DFT results

compound, symmetry, system, method, result, experiment
AlB₅N₆, R3, "neutral boron vacancy (VB) (site 1 of 3), 48 atoms per supercell", PBE, net spin moment of the cell 1.032 μB; largest spin moment on one atom 0.332 μB, -
PbSSnTe, R3m, "(112̄0)-oriented surface, film thickness 8.6 Å", PW91, electron affinity 3.68 eV, -
rock-salt PbTe, Fm-3m, "(001) surface, 13.1 Å film", HSE06, ionization potential 5.01 eV, PbTe (Fm-3m): ionisation energy 4.9 eV (photoemission threshold)
AlGaInN₃, P2₁, "(100)-oriented surface, film thickness 9.8 Å", PBEsol, ionization potential 5.57 eV, -
BBeTi, P6̄m2, "(112̄0)-oriented surface, film thickness 4.9 Å", PBE, surface energy 3.36 J/m², -
titanium, Im3̄m, -, PBEsol, lattice constant a 3.204 Å; density 4.834 g/cm³; mean distance to the nearest neighbour 2.775 Å; mean distance from Ti to its 8 nearest neighbours 2.775 Å, "a = 3.306 Å (β, bcc, high-temperature phase, above 880 °C), density 4.4 g/cm³ (β, bcc, high-temperature phase)"
cubic palladium diselenide, -, "selenium-site arsenic (AsSe), 1 out of 16", PBE, lattice constant a 6.257 Å; mean distance from the doped site to its 4 nearest neighbours 2.539 Å; change in volume per atom -0.543 %, -
Heusler Co₂FeIn, Fm3̄m, "(110)-oriented surface, film thickness 8.3 Å", MACE-MPA-0 (machine-learned potential), surface energy 1.54 J/m², -
GeSi3, P2/m, "(001) surface, 13.4 Å film, hydrogen-capped", r2SCAN, ionization potential 4.55 eV, -
BaO₆SnSrTi, Pmmm, -, LAK, hole mass (harmonic mean over directions) 1.105 m_e, -
PtSeTe, P3m1, "(11-20) surface, 9.8 Å film", PBE, density of states within about 0.2 eV of the Fermi level 0.289 states/eV per atom, -
Al₃AsGa₅N₃Sb₄, P3m1, -, SevenNet-0 (machine-learned potential), volume 21.2 Å³ per atom, -